Computed values

sulfur at the Σ3 (111) coherent twin boundary with a [1-10] tilt axis in fcc iridium (substituting for Ir, 5.21 solute atoms per nm²) was studied in PBEsol + SOC + Landauer transport (remark: the same calculation in r2SCAN missed its lab check on pure metals' clean boundaries; may not be converged), where its impurity-induced excess boundary resistance (resistance × area) equals 0.497 fΩ m², its areal resistance equals 0.634 fΩ m², its mean electron reflectance equals 53.5 % and its Landauer conductance per unit area equals 0.8440 ×10¹⁵ S/m². Within LAK + Landauer transport, S solute at the Cu Σ5(210)[001] STGB (fcc) (substituting for Cu, 1.17 solute atoms per nm²) (remark: the same calculation in r2SCAN missed its lab check on pure metals' clean boundaries; may not be converged) is found to have an impurity-induced excess boundary resistance (resistance × area) of 0.182 fΩ m², an areal resistance of 0.328 fΩ m², a mean electron reflectance of 27.5 % and a Landauer conductance per unit area of 0.8371 ×10¹⁵ S/m². the F impurity in a Σ7 [-111](321) symmetric tilt boundary of BCC Mo (interstitial, 1.08 solute atoms per nm²) was studied in r²SCAN + Landauer transport (remark: this method missed its lab check on pure metals' clean boundaries; may not be converged), where its impurity-induced excess boundary resistance (resistance × area) equals 0.053 fΩ m², its areal resistance equals 0.820 fΩ m², its mean electron reflectance equals 49.4 % and its Landauer conductance per unit area equals 0.6028 ×10¹⁵ S/m². Within LAK + Landauer transport, the O atom occupying a grain-boundary interstice in hcp Ru, asymmetric 86° boundary, (8 -9 1 5)/(4 -3 -1 -15) (site ranked 58 of 143 from the most stable by a learned potential, 0.97 solute atoms per nm²) (remark: the same calculation in r2SCAN missed its lab check on pure metals' clean boundaries) is found to have an impurity-induced excess boundary resistance (resistance × area) of 0.052 fΩ m², an areal resistance of 0.874 fΩ m², a ⟨R⟩ for electrons impinging from the (8 -9 1 5) grain of 56.1 %, a ⟨R⟩ for electrons impinging from the (4 -3 -1 -15) grain of 61.8 % and a Landauer conductance per unit area of 0.6747 ×10¹⁵ S/m². Within r²SCAN + Landauer transport, substitutional Mg (Ni site) at the (110) twin boundary of NiSi in the MnP structure (2.94 solute atoms per nm²) (remark: this method missed its lab check on pure metals' clean boundaries; the solute changed the boundary's structure; may not be converged) is found to have an impurity-induced excess boundary resistance (resistance × area) of 0.070 fΩ m², an areal resistance of 1.24 fΩ m², a mean electron reflectance of 42.9 % and a Landauer conductance per unit area of 0.3450 ×10¹⁵ S/m². H at the asymmetric 31° grain boundary (-5 -3 4)/(-3 2 1) in θ-CuAl2 (lowest arrangement found, 3.63 solute atoms per nm²) was studied in LAK + Landauer transport (remark: the same calculation in r2SCAN missed its lab check on pure metals' clean boundaries), where its impurity-induced excess boundary resistance (resistance × area) equals 0.193 fΩ m², its areal resistance equals 1.23 fΩ m², its ⟨R⟩ for electrons impinging from the (-5 -3 4) grain equals 54.0 %, its ⟨R⟩ for electrons impinging from the (-3 2 1) grain equals 52.6 % and its Landauer conductance per unit area equals 0.4341 ×10¹⁵ S/m². Within r²SCAN + Landauer transport, F at the asymmetric 61.9° grain boundary (1 -5 5)/(-7 -1 1) (Σ17) in fluorite CoSi2 (lowest arrangement found, 3.96 solute atoms per nm²) (remark: this method missed its lab check on pure metals' clean boundaries; the solute changed the boundary's structure; a lower structure may exist; may not be converged) is found to have an impurity-induced excess boundary resistance (resistance × area) of 0.45 fΩ m², an areal resistance of 3.42 fΩ m², a ⟨R⟩ for electrons impinging from the (1 -5 5) grain of 73.3 %, a ⟨R⟩ for electrons impinging from the (-7 -1 1) grain of 73.0 % and a Landauer conductance per unit area of 0.2138 ×10¹⁵ S/m². Cl substituting for Sc at the Σ3 (112)[1-10] symmetric tilt grain boundary in L12 Al3Sc (0.61 solute atoms per nm²) was studied in PBEsol + Landauer transport (remark: the same calculation in r2SCAN missed its lab check on pure metals' clean boundaries; may not be converged), where its impurity-induced excess boundary resistance (resistance × area) equals 0.070 fΩ m², its areal resistance equals 1.80 fΩ m², its mean electron reflectance equals 50.5 % and its Landauer conductance per unit area equals 0.2798 ×10¹⁵ S/m². Within r²SCAN + Landauer transport, Ta occupying Ti sites at the (011) twin plane in C54 TiSi2 (3.53 solute atoms per nm², with a the shortest axis and c the longest) (remark: this method missed its lab check on pure metals' clean boundaries; the solute hardly binds there; the solute's site lies off the boundary plane; may not be converged) is found to have an impurity-induced excess boundary resistance (resistance × area) of 0.261 fΩ m², an areal resistance of 1.09 fΩ m², a mean electron reflectance of 39.9 % and a Landauer conductance per unit area of 0.3673 ×10¹⁵ S/m². the Σ3 (112) symmetric tilt grain boundary about the [1-10] axis in CsCl-type RuAl, with an interstitial O (2.29 solute atoms per nm²) was studied in LAK + Landauer transport (remark: the same calculation in r2SCAN missed its lab check on pure metals' clean boundaries), where its impurity-induced excess boundary resistance (resistance × area) equals 0.352 fΩ m², its areal resistance equals 1.05 fΩ m², its mean electron reflectance equals 58.9 % and its Landauer conductance per unit area equals 0.5610 ×10¹⁵ S/m². the Σ7(321)[-111] symmetric tilt GB of CsCl-type NiAl with Ni replacing Al (1.09 solute atoms per nm²) was studied in r²SCAN + Landauer transport (remark: this method missed its lab check on pure metals' clean boundaries; may not be converged; the boundary changed form in its last relaxation), where its impurity-induced excess boundary resistance (resistance × area) equals 0.037 fΩ m², its areal resistance equals 0.776 fΩ m², its mean electron reflectance equals 44.8 % and its Landauer conductance per unit area equals 0.5767 ×10¹⁵ S/m². Ni at the [1-10]-tilt Σ3 (111) symmetric grain boundary in bcc W (interstitial, 1.44 solute atoms per nm²) was studied in LAK + Landauer transport (remark: the same calculation in r2SCAN missed its lab check on pure metals' clean boundaries; may not be converged), where its impurity-induced excess boundary resistance (resistance × area) equals -0.24 fΩ m², its areal resistance equals 1.44 fΩ m², its mean electron reflectance equals 51.5 % and its Landauer conductance per unit area equals 0.3575 ×10¹⁵ S/m².